Simulation summary

## LaYCuPO2 [P6_3mc, No. 186]
r²SCAN results
net magnetization: 0.0 Bohr magnetons per atom